{"formula": "β-Si3N4(0001) with 6.0 NH2 and 6.0 NH per nm²", "case": "reaction N-SiH2(NH2)* + NH3 → N-SiH(NH2)2* + H2 (co-reactant's ligand exchange; following N-H* + SiH2(NEt2)2 → N-SiH2(NEt2)* + HNEt2 and then N-SiH2(NEt2)* + NH3 → N-SiH2(NH2)* + HNEt2; the grafted Si is bonded to one NH of the surface), 1.50 nm² cell", "xc": "transition-state theory on HSE06-D3(BJ)//r²SCAN+rVV10", "remark": "r2SCAN+rVV10 missed its lab check on barriers", "decadic logarithm of the rate of passage over the barrier (s⁻¹ per empty site) starting from gas at 1 Torr and 100 °C": -14.0, "decadic logarithm of the rate of passage over the barrier (s⁻¹ per empty site) starting from gas at 1 Torr and 200 °C": -10.7, "decadic logarithm of the rate of passage over the barrier (s⁻¹ per empty site) starting from gas at 1 Torr and 300 °C": -8.6, "decadic logarithm of the rate of passage over the barrier (s⁻¹ per empty site) starting from gas at 1 Torr and 400 °C": -7.1, "log10(kf/s⁻¹) at 100 °C starting from the adsorbed pre-reaction complex": -8.9, "log10(kf/s⁻¹) at 200 °C starting from the adsorbed pre-reaction complex": -4.7}
{"formula": "rutile TiO2", "sg": "P42/mnm", "case": "Ni on Ti's site, charge +1, spin 1/2, about C1 symmetry, nucleus: O with 1 Ni at 1.85 Å and 2 Ti at 1.93 to 2.00 Å, 3.71 Å from the atom with the most spin", "xc": "r²SCAN on HSE06 geometries", "remark": "this charge is never the stable one; the ground state is unsure; in a test radical the isotropic part was over 25% off the all-electron value", "isotropic ¹⁷O hyperfine constant A_iso [MHz]": 2.69, "A_dip(¹⁷O) (A∥ = A_iso + 2A_dip) [MHz]": 4.27}
{"formula": "W (tungsten)", "sg": "Im3̄m, no. 229", "case": "randomly placed Mg atoms on W sites, 3.0 for every 100 atomic sites of the perfect crystal", "xc": "DFT (PBEsol)", "root mean square deviation (RMSD) of atomic positions from the lattice sites [angstrom]": 0.02, "largest principal strain against the perfect crystal at equal volume, in any cell, uncertain by up to 2 points [%]": 0.1}
{"formula": "monoclinic zirconia", "sg": "P2₁/c, no. 14", "case": "Tc_Zr center, q = -1, S = 1, approximate C1 symmetry", "xc": "r²SCAN on HSE06 geometries", "total spin population on the O atoms [electrons]": 0.30, "total spin population on the Tc atoms [electrons]": 1.68, "total spin population on the Zr atoms [electrons]": 0.02}
{"formula": "oxygen vacancy near the a-La₂O₃/a-HfO₂ interface", "case": "d = 2.2 Å from interface 2 into a-HfO₂, local coordination 4 × Hf, EF = EV (a-La₂O₃), μ ref. O₂ molecule", "xc": "HISS", "remark": "one site in one model; the defect moves or rebonds away from this site; not converged with the cell's size; a lower structure may be missing; not checked against measurements", "ΔEf, charge state +2 [eV]": -1.60}
{"formula": "free-standing (011) slab of polar orthorhombic (Pca21) HfO₂ with 8 cation layers", "case": "polar axis along c, 5 H₂O adsorbed on each surface per 37 Å² cell", "xc": "one-shot HSE06 on r²SCAN+rVV10 orbitals and geometries", "remark": "not checked against measurements; the bare film is only metastable; some molecules are loosely bound and turn easily; sensitive to the arrangement of H", "shift in bulk-based ionization potential from the bare-slab value (averaged over both surfaces) [eV]": -0.10}
{"formula": "splitting of the silicon model compound SiH₂(SiH₃)-SiH₃ at the Si-Si bond by the OH⁻ anion in water", "case": "etchant at 1 mol/L, no additional explicit waters, associative path", "xc": "LC-ωPBE-D3(BJ)/SMD//B3LYP-D4", "remark": "this method missed its lab check; with so few waters the barrier may be far off", "activation free energy at 25 °C (largest rise from the reactants or any earlier minimum) [kJ mol⁻¹]": 33.7, "log10 of the pseudo-first-order Eyring rate constant per bond in s⁻¹ at 25 °C and 1 mol/L etchant": 6.9}
{"formula": "AlN (aluminum nitride)", "case": "Oᵢ center, μ_tot(q = -1) = 1 μB, μ_tot(q = -2) = 0 μB, q = -1 in a metastable atomic configuration", "xc": "r2SCAN meta-GGA", "remark": "one charge is never the lowest (negative U); such values missed their lab check", "PL FWHM (0 K, electron capture, initial charge -1) [eV]": 0.70, "spectral width of the emission at T = 0 K (h⁺ capture, initial q = -2) [eV]": 0.43}
{"formula": "CH₃CHCH₃* → CH₃CHCH₂* + H* on Al/Cu-terminated θ-CuAl₂(101)", "xc": "optB88-vdW//rev-vdW-DF2", "remark": "not checked against measurements", "ΔE_rxn (species adsorbed separately) [eV]": 0.64}
{"formula": "MgO (magnesium oxide)", "case": "F_O–Sc_Mg center, charge 0, spin 1, about Cs symmetry, nucleus: O with 6 Mg at 2.10 to 2.13 Å, 4.56 Å from the atom with the most spin, mean of 2 alike", "xc": "PBEsol on HSE06 geometries", "remark": "the ground state is unsure; not a gapped ground state in this method", "isotropic ¹⁷O hyperfine constant A_iso [MHz]": -15.7, "A_dip(¹⁷O) (A∥ = A_iso + 2A_dip) [MHz]": -0.48, "¹⁷O NQCC [MHz]": 0.39, "net spin within the atom's Voronoi cell [electrons]": 0.011}
{"formula": "F-43m InAs with [Hg_In] = 1.1×10²¹ cm⁻³ (6.25% of In sites)", "case": "periodically repeated neutral impurity, at the pure host's r2SCAN+rVV10 lattice constants, SOC not included", "xc": "LAK on r²SCAN geometries", "remark": "the same calculation in HSE06 missed its lab check", "calculated shift in bandgap energy from the undoped to the doped crystal (host-like band edges) [eV]": -0.142}
{"formula": "NbP", "sg": "I41md", "case": "free-standing 0.67 nm thick (100) film, 4 atomic layers, with 2.6 N atoms/nm² adsorbed in an ordered layer on the top face", "xc": "PBEsol + non-self-consistent spin-orbit coupling on rescaled r²SCAN geometries", "remark": "functionals differ widely on its moments", "N(EF) per atom of the conductor [states/(eV atom)]": 0.762}
{"formula": "CuPd", "sg": "Pm3̄m, no. 221", "case": "under [100] uniaxial tensile stress", "xc": "RPBE", "remark": "not checked against measurements; so low a stress is rough, and there may be a later peak; in r2SCAN an instability sets in before the peak", "engineering strain corresponding to the ideal tensile strength [%]": 7.5}
{"formula": "otherwise uncovered (110) surface of GaAs", "case": "reaction C2H5* + H* → C2H6(g) (recombinative desorption) at two top atoms that face each other across a trough (Ga-C2H5 and As-H), in-plane supercell area 1.35 nm²", "xc": "transition-state theory on rev-vdW-DF2//r²SCAN+rVV10", "remark": "r2SCAN+rVV10 missed its lab check on barriers", "lg(k/s⁻¹) at 400 °C": 5.7, "lg(k/s⁻¹) at 550 °C": 6.9, "lg(k/s⁻¹) at 700 °C": 7.8}
{"formula": "sapphire (alumina)", "case": "Ca_Al–Cl_O center, charge +2, spin 1, about C1 symmetry, nucleus: Al with 6 O at 1.78 to 2.24 Å, 2.24 Å from the atom with the most spin", "xc": "HSE06 hybrid DFT", "remark": "the isotropic part lacks core polarization", "smallest-magnitude principal component of A(²⁷Al) [MHz]": -10.2, "intermediate-magnitude principal component of A(²⁷Al) [MHz]": -10.7, "principal ²⁷Al hyperfine coupling of largest magnitude [MHz]": -11.0}
{"formula": "the aqueous cleavage of the Sn-O bond of Sn(CH3)2(OH)-OSn(OH)2CH3 (a cluster model of a tin-oxo resist) by HF", "case": "3 further explicit waters, etchant at 1 mol/L, a path on which the metal first binds the new group", "xc": "PBE0-D3(BJ)/SMD//B3LYP-D4", "remark": "this method missed its lab check; the change with temperature is unreliable; the metal has fewer neighbors than in many solids, so may react far more easily than its film; the metal may hold too few waters; ωB97M-V's barriers on metals are below measured ones; forms with a further bridge, which can be much lower, were left out", "log10 of the pseudo-first-order Eyring rate constant per bond in s⁻¹ at 80 °C and 1 mol/L etchant": 8.6}